| formula | symmetry | case | functional | remark | result |
|---|---|---|---|---|---|
| orthorhombic Sc3CsO5 (010) surface | Cmcm, #63 | - | PET-MAD, on structures that it relaxed and DFT didn't | on (010), with the saddle 0.16 eV below the gas | MLIP activation barrier E_a for H2O dissociation from the gas phase at MLIP-optimized geometries 0.00 eV |
| monoclinic Pt2CuO3 (11-2) surface | P2/m, #10 | - | PET-MAD, on structures that it relaxed and DFT didn't | on (11−2), with the saddle 0.77 eV below the gas | MLIP activation barrier E_a for H2O dissociation from the gas phase at MLIP-optimized geometries 0.00 eV |
| cubic AlCoFeSi (110) surface | F-43m, #216 | - | PET-MAD, on structures that it relaxed and DFT didn't | on (110), with the saddle 0.02 eV below the gas | MLIP activation barrier E_a for H2O dissociation from the gas phase at MLIP-optimized geometries 0.00 eV |
| Ta10NbPd | P4/mmm | (100) surface | PET-MAD, on structures that it relaxed and DFT didn't | on the Ta5Pd side of (100), with the saddle 0.57 eV below the gas | MLIP activation barrier E_a for H2O dissociation from the gas phase at MLIP-optimized geometries 0.00 eV |
| rhombohedral Cd8V16C11 (0001) surface | R-3m, #166 | - | PET-MAD, on structures that it relaxed and DFT didn't | on (0001), next to Cd | MLIP activation barrier E_a for H2O dissociation from the gas phase at MLIP-optimized geometries 1.08 eV; H2O dissociation barrier from the adsorbed state, with energies and relaxed structures from a machine-learned interatomic potential 1.43 eV; E_TS for H2O dissociation (relaxed and evaluated with an ML potential) 1.08 eV; dissociative adsorption energy of H2O with fragments on neighboring sites, relaxed and evaluated with a machine-learned potential -0.01 eV |